DFT results

Mg1 Nb6 O16 (space group P1, no. 1), no spin
functional: DFT-r2SCAN
formation energy from the elements: -2.9 eV atom⁻¹

MgBe4Te5 (space group P21)
functional: HSEsol
formation energy from the elements: -0.6 eV atom⁻¹

Ga1 S3 Sc4 (space group Pm-3m, no. 221)
functional: DFT-r2SCAN
formation energy from the elements: -1.7 eV atom⁻¹

B2 Be2 F1 La1 O6 (space group Pmn21, no. 31)
functional: r2SCAN+rVV10
formation energy from the elements: -3.2 eV atom⁻¹

Ge2 Se6 Sn1 Ti1 (space group R3, no. 146)
functional: r2SCAN+rVV10
formation energy from the elements: -0.6 eV atom⁻¹

Li1 O2 Ti1 (space group P-4m2, no. 115)
functional: DFT-r2SCAN
formation energy from the elements: -2.8 eV atom⁻¹

Al1 C3 Zr4 (space group P63/mmc, no. 194)
functional: r2SCAN+rVV10
formation energy from the elements: -0.9 eV atom⁻¹

B6 Ba1 N4 O4 (space group Pmna, no. 53), no spin
functional: DFT-HSE06
formation energy from the elements: -1.9 eV atom⁻¹

As1 Se1 Ta1 (space group Immm, no. 71)
functional: r2SCAN+rVV10
formation energy from the elements: -0.6 eV atom⁻¹

Cu2 Li1 O3 (space group Pmmn, no. 59)
functional: DFT-r2SCAN
formation energy from the elements: -1.1 eV atom⁻¹

Al1 Li1 S4 Si1 (space group Pc, no. 7)
functional: DFT-r2SCAN
formation energy from the elements: -1.1 eV atom⁻¹

B2 La1 Os2 (space group Fddd, no. 70)
functional: DFT-r2SCAN
formation energy from the elements: -0.5 eV atom⁻¹